Calculated properties

Compound & Space group & System & Method & Surface energy [J/m2] \\
\hline
AcCoSi$_3$(112) slab & I4mm, no. 107 & nonmagnetic calculation & r2SCAN meta-GGA & 1.1 \\
BaSrPd$_4$Si$_4$(102) slab & P4/mmm, no. 123 & - & r2SCAN meta-GGA & 0.9 \\